Calculated properties

Within DFT (r2SCAN), a Ga atom (with a share of the trapped electrons; neighbours O at 1.86, 1.95 and 2.01 Å; nearest metal Zn at 2.42 Å; 1.7 Å from the defect) at an O vacancy with one H 2.3 Å away (charge -1; as H on metal; the missing O was bonded to 2 Ga and 1 Zn; the metals nearest to the vacant site are Zn at 1.2 Å, Ga at 1.7 Å, Ga at 2.5 Å, Ga at 3.0 Å and Ga at 3.1 Å) in amorphous oxide of Ga and Zn in the atomic ratio 2:1 (remark: such values missed their lab check; a learned potential made the glass; metals trap two of the electrons) is found to have a ⁷¹Ga quadrupolar coupling constant C_Q of -33.2 MHz and an asymmetry parameter of the nuclear quadrupole interaction of 0.29.
Within DFT (r2SCAN), an ordered alloy with lithium at a site fraction x = 1/16 on the molybdenum sublattice of molybdenum (Mo) [Im3̄m] (neutral Mo15Li cell of symmetry Pm-3m, in tension along [100], other stresses relaxed) is found to have a strain energy at 13.9% tensile strain of 224.1 meV per atom, a strain energy at 15% tensile strain of 250.9 meV per atom, a strain energy at 16.2% tensile strain of 280.2 meV per atom and a strain energy at 17.5% tensile strain of 307.9 meV per atom.
Within DFT-PBEsol, a single aluminum atom on the (100) face of iridium (remark: the same calculation in r2SCAN+rVV10 missed its lab check on barriers) is found to have a minimum activation energy for surface diffusion by hopping of 1.137 eV and an adatom–substrate atom exchange barrier of 1.678 eV.
Within HSE06 on r2SCAN+rVV10 geometries, vacancy-compensated Lu-doped Pca2₁ HfO₂, Lu on 6.25% of cation sites and vacancies on 1.56% of O sites ((111) film at 0% biaxial strain, one quasi-random Hf30Lu2O63 cell, uniform polarization reversal with oxygen crossing the cation planes, through Pbcm) is found to have a theoretical electronic band gap (at the transition state) of 4.80 eV.
Within LAK on r2SCAN geometries, a Zn atom (bonded to 5 O; 3.55 Å from the defect) at an O vacancy (charge 0; the missing O was bonded to 1 In and 2 Ga; nearest metals Ga at 1.5 Å, Ga at 1.7 Å, In at 2.7 Å, Ga at 3.3 Å and Zn at 3.6 Å) in amorphous 3:2:1 indium-gallium-zinc oxide (remark: such values missed their lab check; a learned potential made the glass) is found to have a ⁶⁷Zn quadrupole coupling constant (C_Q) of 25.9 MHz.
zincblende ZnS with 25% Cd cation substitution (stress-free, one quasi-random Zn36Cd12S48 cell) was studied in DFT (LDA) (remark: not checked against measurements), where its relative energy (wurtzite phase = 0) equals -3.9 meV per formula unit.
Vacancy-mediated migration of magnesium in tantalum diboride (TaB₂) [P6/mmm] (on Ta's site, paired with a vacancy of Ta) was studied in RPBE on r2SCAN geometries (remark: the same calculation in r2SCAN missed its lab check; a structure wasn't relaxed in its final electronic state), where its Q at fixed vacancy concentration equals 6.21 eV.
An In atom (bonded to 5 O and 1 H; to 6 O without the defect; 1.92 Å from the defect) at interstitial H (charge -1; as H on metal; nearest metals Zn at 1.7 Å, In at 1.9 Å, In at 3.1 Å, Zn at 3.2 Å and In at 3.2 Å) in amorphous 4:1:1 indium-gallium-zinc oxide was studied in HSE06 on r2SCAN geometries (remark: such values missed their lab check, which had only other elements; a learned potential made the glass; usually not the lowest form at this charge), where its QCC C_Q for In-115 equals -200 MHz.
Within RPBE, Ru diffusion in the fcc Rh matrix, away from grain boundaries (remark: the same calculation in r2SCAN missed its lab check) is found to have an energy penalty for substitutional occupancy by Ru relative to its most stable state there of 0.00 eV.
Ti(CH₂)(a) → Ti(a) + CH₂(a) on the Ti₅Si₃(0001) surface terminated by both Si and Ti was studied in rev-vdW-DF2 (remark: this method missed its lab check; the program warned about an electronic state; the saddle has no imaginary mode on a rigid slab), where its transition-state energy relative to the adsorbed reactant equals 0.04 eV.
substitutional F on the O site in amorphous Ga-Zn-O (Ga:Zn = 1:1) (charge +1, as a fluoride ion, with F bonded to Ga at 1.90 Å, Ga at 1.93 Å) was studied in DFT (r2SCAN) (remark: a learned potential made the glass), where its maximum harmonic wavenumber ν̃_max of the defect atoms, host held fixed equals 453 cm-1 and its net Bader charge of that fluorine atom equals -0.78 e.
zinc selenide (ZnSe) [F4̄3m] (in shear on (111) along [1-10], other stresses relaxed) was studied in RPBE, where its shear stress (true) at 42% applied shear strain equals 4.58 GPa and its shear stress (true) at 45.5% applied shear strain equals 4.21 GPa.